Computed values

C$_{3}$Ti$_{2}$Zr (P-3m1) | r²SCAN | bulk modulus B$_{0}$ 247 GPa
MgZnAlO2(BO3) (Pbam) | r²SCAN | bulk modulus B$_{0}$ 186 GPa
Ba$_{2}$Na$_{6}$SrTe$_{6}$ (Pnma) | r2SCAN+rVV10 | volume per atom 34 Å3/atom
CoCu$_{2}$Ga$_{7}$ (P4/mnc) | r²SCAN | total magnetic moment per atom 0.0 μ_B/atom